Formula & Symmetry & Theory & Mean atomic volume [A^3/atom] \\
\hline
NpOsGa & Imma & PBE & 18 \\
NaAcRe2O6 & Pmma & r²SCAN & 13 \\
Eu$_{3}$Au$_{2}$Zn$_{2}$As$_{4}$ & P$\bar{3}$m1 & r²SCAN & 23 \\
As4TeSe5 & P-1 & r2SCAN+rVV10 & 27 \\